Computed values

[DFT-r2SCAN] Ti2FeCo3GaGe(101) slab (P4/nmm, tetragonal): electron work function = 3.88 eV
[DFT-r2SCAN] Ni3Te4 (P-3m1, trigonal): E_form = -0.18 eV/atom
[DFT-r2SCAN] CeSn3O8 (P2/c, monoclinic): volume per atom = 12.5 Å^3/atom
[r2SCAN+rVV10] Y3InS (Pnma), (102) surface: electron work function = 3.68 eV
[r2SCAN+rVV10] orthorhombic inverse perovskite Ca3SiO (Pnma, orthorhombic): calculated density = 2.65 g/cm³, decomposition energy ΔE_d (compound minus competing phases) = -30 meV atom⁻¹, cohesion energy = 4.54 eV/atom
[DFT-r2SCAN] Nb3WIr2Pt6 (Pmm2, orthorhombic): E_form = -0.63 eV/atom
[DFT-r2SCAN] KTi8O8N4 (P-3m1, trigonal): calculated density = 3.66 g/cm³, decomposition energy ΔE_d (compound minus competing phases) = 69 meV atom⁻¹, cohesion energy = 6.47 eV/atom, total density of states (TDOS) at E_F = 0.53 per eV per atom
[r2SCAN+U] YW2MoO8 (P2/c, monoclinic): volume per atom = 12.3 Å^3/atom